The reaction Hf-O-H* + Hf(NMe2)4 → Hf-O-Hf(NMe2)3* + HNMe2 (next cycle's ligand exchange; following O-H* + HfCl4 → O-HfCl3* + HCl and then O-HfCl3* + H2O → O-HfCl2(OH)* + HCl and then O-HfCl2(OH)* + H2O → O-HfCl(OH)2* + HCl and then O-HfCl(OH)2* + H2O → O-Hf(OH)3* + HCl; the grafted Hf is bonded to one O and one OH of the surface) on hydroxylated α-cristobalite SiO2(101) with 4.9 single silanols per nm² (surface cell area 1.63 nm²) was studied in ωB97M-V//r²SCAN+rVV10 (remark: r2SCAN+rVV10 missed its lab check on barriers; a lower path may exist; other bonds change too), where its activation barrier (from the adsorbed state) equals 0.24 eV, its transition-state energy (relative to the separated reactants) equals -1.98 eV, its reverse barrier (from the adsorbed products) equals 1.15 eV and its overall barrier (largest rise from any state to a later one, desorption included) equals 1.50 eV.

Within r2SCAN meta-GGA, a Zn atom (bonded to 4 O; 2.63 Å from the defect) at an O vacancy holding two H (charge 0; as two H on metals; the missing O was bonded to 3 In and 1 Zn; nearest metals In at 1.9 Å, In at 2.5 Å, In at 2.5 Å, Zn at 2.6 Å and In at 3.6 Å) in amorphous In-Ga-Zn oxide (In:Ga:Zn = 5:1:3) (remark: such values missed their lab check; a learned potential made the glass) is found to have a quadrupole coupling C_Q of ⁶⁷Zn of 30.1 MHz and a field-gradient asymmetry η of 0.85.

the O-site N dopant in amorphous InGaZnO (In/Ga/Zn = 4/1/1) (O site, d(In–O) = 2.11, 2.11, 2.11 Å in the defect-free cell) was studied in HISS (remark: a learned potential made the glass; not checked against measurements, and a related check on crystals missed; a single hole may be bound too weakly; one site in one model; may include the glass's own relaxation), where its effective correlation energy U equals 0.79 eV.

Within transition-state theory on HSE06-D3(BJ)//r²SCAN+rVV10, tricarbonyl(cycloheptatriene)molybdenum adsorbed on OH- and NH-terminated β-Si3N4(0001) (6.0 OH/nm², 6.0 NH/nm²) (lateral cell area 1.50 nm², under 10 Pa of gas) (remark: not checked against measurements; the slab has a lower form) is found to have a log10 of the equilibrium fractional coverage by the intact molecule, ignoring reactions (250 °C) of -7.1.

Within PBE0-D3(BJ)/SMD//B3LYP-D4, the rupture of the Si–N linkage of Si(OH)3-NHSiH3, a molecular model of silicon nitride, by HF together with H3PO4 in aqueous medium (1 M pre-complexed etchant, +3 explicit H2O, associative route) (remark: this method missed its lab check; ωB97M-V's Si-N barriers are far below those from measured etch rates) is found to have a Gibbs energy barrier at 25 °C (largest rise from the reactants or any minimum reached first) of 43.1 kJ/mol and a log10 of the Eyring rate per bond in s⁻¹ (25 °C, 1 mol/L of preassociated etchant) of 5.2.

Within transition-state theory on r²SCAN+rVV10, the reaction [C2H5O]* + HfCl4 → Cl* + [C2H5O]HfCl3* at a full inhibitor layer of ethanol (bound by EtOH → C2H5O* + ½ H2; 5.7 per nm²), less one molecule per cell, on bare Ru(0001) (1.57 nm² cell, gas at 10 Pa) (remark: not checked against measurements; an unconfirmed saddle; the separated products may be too high; with estimated vibrations) is found to have a log10 of the net rate per site in s⁻¹, ignoring competing reactions (150 °C) of 4.2, a log10 of the net rate per site in s⁻¹, ignoring competing reactions (250 °C) of 4.1 and a log10 of the net rate per site in s⁻¹, ignoring competing reactions (350 °C) of 4.0.

the reaction Ir(acac)(CO)2* → Ir(acac)(CO)* + CO* on Si-terminated IrSi(011) (axes b < a < c) precovered with 6.4 Cl per nm² (1.57 nm² cell, acac: acetylacetonate) was studied in RPBE//rev-vdW-DF2 (remark: the surface itself rearranges; the layer rearranges into a higher form than its reference, and a lower one may exist; the reactant is unbound in this method, so this means little), where its activation barrier from the adsorbed reactant equals 0.31 eV.

A Hf atom (in C9H24HfN3; bonded to 3 N, and to 3 O of the surface) of the adsorbed product of the step O-H* + Hf(NEtMe)4 → O-Hf(NEtMe)3* + HNEtMe on (001)-oriented monoclinic HfO2 after surface hydroxylation (7.6 × 10¹⁴ OH/cm² in bridging sites) (coverage 0.95 × 10¹⁴ cm⁻²) was studied in PBEsol ΔSCF on r²SCAN+rVV10 geometries (remark: its lab check passed, but had no case like this; its calibration, in a metal, may not carry over; the product may have lower forms; less sure for a transition metal in a compound), where its core-level Hf 4f7/2 binding energy (from the vacuum level of the adsorbate-free surface, calibrated to one measured line) equals 20.28 eV.